First-principles data

When orthorhombic FeCoPtNi (Pmmm, No. 47) is calculated with GGA-PBEsol, the density of states within about 0.4 eV of the Fermi level is 0.826 states/eV per atom, the spin polarisation near the Fermi level is -39.01 % and the largest spin moment on one atom is 2.869 μB.